DFT-r2SCAN run on B₂Ir₅Mg₂Sn [P4/mbm] finished: unscreened Drude plasma energy = 3.75 eV, lowest bare plasma energy over all polarisations = 3.13 eV, lowest bulk plasmon energy = 20.79 eV, solar absorptance α_s (opaque) = 49 %, T_lum (film thickness 10 nm) = 24 %, hyperbolic window width = 0.00 eV
DFT-r2SCAN run on Au₈Pt₄Y [I4/mmm] finished: unscreened Drude plasma energy = 4.40 eV, lowest bare plasma energy over all polarisations = 3.90 eV, plasmonic FOM (−Re ε/Im ε) at 633 nm = 0.17, solar absorptance α_s (opaque) = 38 %, T_lum (film thickness 10 nm) = 25 %, hyperbolic window width = 0.00 eV
DFT-r2SCAN run on IrNi₂Zn₆ [P3̄m1] finished: unscreened Drude plasma energy = 5.24 eV, lowest bare plasma energy over all polarisations = 4.37 eV, lowest bulk plasmon energy = 14.05 eV, plasmonic FOM (−Re ε/Im ε) at 633 nm = 0.30, solar absorptance α_s (opaque) = 36 %, T_lum (film thickness 10 nm) = 26 %
DFT-r2SCAN run on Co2RuGa3 [P4/mmm] finished: unscreened Drude plasma energy = 3.93 eV, lowest bulk plasmon energy = 19.88 eV, plasmonic FOM (−Re ε/Im ε) at 633 nm = 0.03, solar absorptance α_s (opaque) = 45 %, T_lum (film thickness 10 nm) = 30 %, average interband contribution to Im(ε) in the 800–2500 nm range = 31
DFT-r2SCAN run on Ca₃Pt₂Zn₉ [Immm] finished: unscreened Drude plasma energy = 4.63 eV, lowest bare plasma energy over all polarisations = 4.01 eV, lowest bulk plasmon energy = 12.15 eV, plasmonic FOM (−Re ε/Im ε) at 633 nm = 0.99, solar absorptance α_s (opaque) = 28 %, T_lum (film thickness 10 nm) = 32 %
DFT-r2SCAN run on RuZn2Al [Immm] finished: unscreened Drude plasma energy = 4.21 eV, lowest bare plasma energy over all polarisations = 2.93 eV, lowest bulk plasmon energy = 17.49 eV, onset of interband transitions = 0.47 eV, solar absorptance α_s (opaque) = 53 %, T_lum (film thickness 10 nm) = 27 %
DFT-r2SCAN run on Hf₃NbRu₄ [Pmmm] finished: unscreened Drude plasma energy = 4.21 eV, lowest bare plasma energy over all polarisations = 3.20 eV, lowest bulk plasmon energy = 12.98 eV, solar absorptance α_s (opaque) = 45 %, T_lum (film thickness 10 nm) = 18 %, hyperbolic window width = 0.00 eV
DFT-r2SCAN run on BaSrAg5Al5 [Amm2] finished: unscreened Drude plasma energy = 3.04 eV, lowest bare plasma energy over all polarisations = 2.96 eV, lowest bulk plasmon energy = 10.64 eV, plasmonic FOM (−Re ε/Im ε) at 633 nm = 0.10, solar absorptance α_s (opaque) = 41 %, T_lum (film thickness 10 nm) = 21 %
DFT-r2SCAN run on MnTa₃ [Immm] finished: unscreened Drude plasma energy = 5.63 eV, lowest bare plasma energy over all polarisations = 4.58 eV, lowest bulk plasmon energy = 15.21 eV, plasmonic FOM (−Re ε/Im ε) at 633 nm = 0.03, solar absorptance α_s (opaque) = 37 %, T_lum (film thickness 10 nm) = 14 %
DFT-r2SCAN run on Al₉Ir₂ [P2₁/c] finished: unscreened Drude plasma energy = 3.13 eV, lowest bare plasma energy over all polarisations = 2.43 eV, lowest bulk plasmon energy = 18.66 eV, solar absorptance α_s (opaque) = 43 %, T_lum (film thickness 10 nm) = 17 %, hyperbolic window width = 0.00 eV
DFT-r2SCAN run on Ir₃Ru₃V₂ [P6̄m2] finished: unscreened Drude plasma energy = 4.01 eV, lowest bare plasma energy over all polarisations = 3.71 eV, lowest bulk plasmon energy = 9.73 eV, solar absorptance α_s (opaque) = 33 %, T_lum (film thickness 10 nm) = 7 %, hyperbolic window width = 0.00 eV
DFT-r2SCAN run on In₈Ni₄Y [I4/mmm] finished: unscreened Drude plasma energy = 4.14 eV, lowest bare plasma energy over all polarisations = 3.97 eV, lowest bulk plasmon energy = 12.81 eV, solar absorptance α_s (opaque) = 42 %, T_lum (film thickness 10 nm) = 19 %, hyperbolic window width = 0.00 eV